With DFT-r2SCAN, we obtain for an O atom (bonded to 2 In and 1 Zn; 3.55 Å from the defect) at an O vacancy holding two H (charge 0; as two H on metals; the missing O was bonded to 2 In and 2 Zn; nearest metals In at 1.9 Å, In at 2.2 Å, Zn at 2.3 Å, Zn at 2.3 Å and Ga at 3.4 Å) in amorphous InGaZnO4 of low density (5.24 g/cm³) (remark: such values missed their lab check; a learned potential made the glass) a ¹⁷O C_Q of 5.08 MHz and an electric field gradient asymmetry parameter of 0.29.

Calculations on the gas-phase reaction HfCpCl3 + cyclo[CH2SiH2CH2SiH2] → Hf(CH2SiH2CH2SiH2(cyclo[CHCHCHCHCH]))Cl3 (second reactant: a molecular model of a carbosilane ring of two Si; surface modeled: a low-k organosilicate) with PBE0-D3(BJ)//ωB97X-D3(BJ) (remark: not checked against measurements; another of the model's groups binds in the highest saddle, which may lie too low) yield an enthalpy of the singlet transition state relative to the separated reactants at 298 K of 193.1 kJ mol⁻¹.

With PBEsol + Boltzmann transport with a constant mean free path, we obtain for YZnGa (P63/mmc) (r2SCAN lattice parameters and atomic positions) (remark: not checked against measurements) a transverse orbital magnetoresistance ratio averaged over three axes for field times mean free path of 100 T nm of 2.1 %, a transverse orbital magnetoresistance ratio averaged over three axes for field times mean free path of 1000 T nm of 56 %, an orbital Δρ/ρ (B ∥ I, three-axis average, Bℓ = 100 T nm) of 0.67 % and an orbital Δρ/ρ (B ∥ I, three-axis average, Bℓ = 1000 T nm) of 12 %.

Calculations on an isolated Ru adatom on F-terminated TiN(111) (a full F monolayer in place of the next N layer) with RPBE (remark: the same calculation in r2SCAN+rVV10 missed its lab check on barriers; an idealized termination) yield an adatom migration barrier for hopping in the most favourable direction of 1.118 eV.

Calculations on a short-circuited metal-ferroelectric-metal capacitor of P4mm PbZr0.5Ti0.5O3(001) with NbO2-terminated SrNbO3(001) as the metal (17 cation planes thick, ending in PbO, ordered alloy, cubic perovskite SrNbO3 strained to fit the film, abrupt single-domain model) with HSE06 band edges on the r2SCAN+rVV10 line-up (remark: this method missed its lab check; sensitive to spin; carriers spilled into the film in r2SCAN+rVV10, so barriers and fields reflect a pinned band edge, not the interface) yield an electron Schottky barrier height with polarization pointing away from the interface of 0.38 eV, a conduction-band offset from the electrode Fermi level (P toward the interface) of -0.09 eV, a hole SBH at the interface on the tail side of the polarization vector of 3.16 eV and a hole Schottky barrier height with polarization pointing toward the interface of 3.63 eV.

With r2SCAN + transition-state theory with a kT/h prefactor, we obtain for a Si dangling bond backed by two Si and one O near the SiO2/Si0.75Ge0.25(001) interface, with the Si0.75Ge0.25 strained to Si (0.7 Å into the Si0.75Ge0.25 from interface 2, total charge 0, reaction: Si-H → bare Si + H in a nearby bond) (remark: one path at one site in one model; the same calculation in HSE06 missed its lab check) a lg(k_f/s⁻¹), ZPE-corrected, at 125 °C of -22.4, a lg(k_f/s⁻¹), ZPE-corrected, at 400 °C of -7.7, a log10(k_reverse [s⁻¹]) at 125 °C, incl. ZPE of 4.0 and a log10(k_reverse [s⁻¹]) at 400 °C, incl. ZPE of 7.9.

With transition-state theory on rev-vdW-DF2//r2SCAN+rVV10, we obtain for the reaction Hf(NMe2)4 → C8H23HfN4* + H* (by C-H scission; Hf(NMe2)4 = tetrakis(dimethylamido)hafnium) at a full inhibitor layer of ethanethiol (bound by EtSH → C2H5S* + ½ H2; 6.3 per nm²) on bare ruthenium(0001) (surface cell area 1.57 nm², p = 10 Pa) (remark: not checked against measurements; a product has no bond to the surface, and might desorb; assumes that the H is carried off; with estimated vibrations) a log10(r_net / s⁻¹) per site at 150 °C, competing reactions neglected of -33.3, a log10(r_net / s⁻¹) per site at 250 °C, competing reactions neglected of -28.2 and a log10(r_net / s⁻¹) per site at 350 °C, competing reactions neglected of -24.7.

Calculations on interstitial Au in zinc-blende GaAs (F-43m) (in the growth that favours it most, with chemical potentials relative to the elements of 0 eV for Au) with r2SCAN with HSE06 band edges (remark: a lower state may be missing; not checked against measurements) yield a formation energy (charge +1, Fermi level at VBM) of 1.91 eV, a formation energy (charge -1, Fermi level at VBM) of 4.22 eV and a formation energy (E_F = E_g/2) of 2.58 eV.

Calculations on dissociative electron ionisation of isolated BH2(AsH3) (products: BH2, AsH3⁺, 2 e⁻) with PBE0-D3(BJ)//ωB97X-D3(BJ) (remark: not checked against measurements; the neutral has a lower form) yield a thermochemical threshold E_th(0 K) of 10.94 eV.

With RPBE ΔSCF on r2SCAN+rVV10 geometries, we obtain for a surface Ir atom (bonded to 9 Ir, and to O of the adsorbate; level with the adsorbate-free surface's top heavy atom; one of 2 alike) beside intact adsorbed CF3COOH on clean (111) surface of iridium (surface coverage 0.98 nm⁻²) (remark: its lab check passed, but had no case like this) an Ir 4f7/2 core-level binding energy (CLBE, Fermi-level reference, aligned to one measured peak) of 60.63 eV and an Ir 4f7/2 binding energy shift relative to the substrate peak of -0.17 eV.

With LAK on r2SCAN geometries, we obtain for a Ga atom (bonded to 4 O; 3.63 Å from the defect) at interstitial H (charge -1; as a hydroxyl; nearest metals Zn at 2.4 Å, Zn at 2.5 Å, Ga at 2.5 Å, Zn at 2.8 Å and In at 3.1 Å) in amorphous In-Ga-Zn oxide (In:Ga:Zn = 1:3:2) (remark: such values missed their lab check; a learned potential made the glass; metals trap two of the electrons, and in HSE06 such forms are almost never as stable as charge +1; includes a lasting rearrangement of the glass) a ⁷¹Ga NMR quadrupolar coupling parameter C_Q of -21.4 MHz.

Calculations on the sublimation 1/2 Ta2(OiPr)8(OMe)2(s) → TaC13H31O5(g) (P-1 phase, molecular solid, 1 formula unit in each primitive cell) with rev-vdW-DF2 (remark: this method missed its lab check on differences between like compounds) yield a ZPE correction to the sublimation energy of -5.0 kJ mol⁻¹.

Calculations on dissociative electron capture by gaseous YH2(NH2) to give YH(NH2)⁻ and atomic hydrogen with ωB97M-V//ωB97X-D3(BJ) (remark: not checked against measurements) yield a thermochemical threshold E_th(0 K) of 2.39 eV.

Calculations on Nb4CoSi (P4/mcc) (r2SCAN lattice parameters and atomic positions) with DFT-PBEsol yield a (ρ₀λ)_a, constant mean free path of 18.1 ×10⁻¹⁶ Ω m², a resistivity–mean free path product for transport along c, constant-λ approximation of 12.3 ×10⁻¹⁶ Ω m² and a resistivity times electron mean free path (same λ for all states, from the directional mean of the conductivity) of 15.7 ×10⁻¹⁶ Ω m².

With DFT-r2SCAN, we obtain for the point defect N_i in hafnium monosilicide (Pnma) (remark: not checked against measurements) an E_f − E_f,min for N sites, Hf-rich limit bounded by zero native defect formation energy of 2.45 eV, an E_f − E_f,min for N sites, Si-rich limit bounded by zero native defect formation energy of 0.10 eV and a formation energy relative to the most stable N site, at the midpoint of the chemical potential range of 0.49 eV.

Calculations on an O atom (bonded to 2 In and 1 Ga; 3.25 Å from the defect) at an O vacancy holding one H (charge +1; as H on metal; the missing O was bonded to 1 In, 1 Ga and 2 Zn; nearest metals In at 2.0 Å, Zn at 2.3 Å, Zn at 2.4 Å, Ga at 2.7 Å and Zn at 3.5 Å) in In-Ga-Zn oxide (amorphous, 1:1:2 metal atomic ratio) with HSE06 on r2SCAN geometries (remark: such values missed their lab check; a learned potential made the glass; includes a lasting rearrangement of the glass) yield a ¹⁷O C_Q of -4.07 MHz.